Computed values

Task: estimate the SevenNet-0 (machine-learned potential) result for hexagonal ZnSiN₂ in P6̄m2, No. 187.
Answer: heat of formation -0.1 eV atom⁻¹